Formula, Symmetry, Functional, Enthalpy of formation [eV per atom]
In5N2P2As, Imm2, MACE-MPA-0 (machine-learned potential), -0.02